First-principles data

Compound	Symmetry	System	Functional	Remark	Result	observed
Mn₂V₂Se₃S₃	Pm	fixed Co₂V₂Se₃S₃ cell	DFT (r2SCAN)	-	calculated band-gap energy 0.00 eV	-
La₂Li₂HfZrPt₄	C222	-	HSEsol+SOC	-	volume 20.3 Å³/atom	-
hexagonal diamond Si	P6₃/mmc	-	DFT (r2SCAN)	-	strong-absorption edge at α = 10 × 10⁴ cm⁻¹ 2.731 eV; reflectivity R(λ = 589 nm) 36.55 %; n at 589 nm 4.058; optical extinction coefficient at a wavelength of 589 nm 0.013; n at 193 nm 1.067; optical extinction coefficient at a wavelength of 193 nm 2.837	Si (Fd-3m): refractive index 3.42 (at 4000 nm)
RuW₃Ni₂Co₂Al₈	Fmmm	-	DFT-PBEsol	-	mean density of states in a window of roughly ±0.4 eV centred on EF 0.639 states/eV per atom; G_VRH 63.10 GPa; Young's modulus (Voigt–Reuss–Hill average) 170.3 GPa; VRH Poisson's ratio 0.349; longitudinal acoustic velocity (polycrystalline average) 5.577 km/s; vt (polycrystal) 2.683 km/s	-
ZrSe	P6̄2m	-	MACE-MPA-0 (machine-learned potential)	-	ΔHf -0.91 eV/atom	-
CCl₃F₃Pb	C2/m	-	BEEF-vdW	doubtful	direction-averaged hole mass mh (harmonic mean) 4.075 m₀	-
Sr₃Ca₃SeTeS₄	C2	-	DFT-PBEsol	-	ΔHf -2.05 eV/atom	-
SrAgO₂	Cmmm	-	vdW-DF-cx	-	mean density of states in a window of roughly ±0.2 eV centred on EF 0.199 states/eV per atom	-
CGe₁₃Si₂	P3m1	-	DFT-PBEsol	-	mean density of states in a window of roughly ±0.4 eV centred on EF 0.089 states/eV per atom	-
litharge (PbO)	-	-	hybrid DFT (HSE06)	-	calculated band-gap energy 1.90 eV	band gap 1.92 eV (α-PbO litharge, tetragonal)
AgNi₃Cu₂	P3̄m1	fixed CoNi₃Cu₂ cell	hybrid DFT (HSE06)	doubtful: the cell isn't fully relaxed	calculated band-gap energy 0.00 eV	-
ZrRuSi	Pnma	ε = +2.4% along [001], all other strain components zero	hybrid DFT (HSE06)	-	calculated band-gap energy 0.00 eV	unstrained ZrRuSi (Fe2P type, P-62m): band gap 0 eV (a metal, no gap)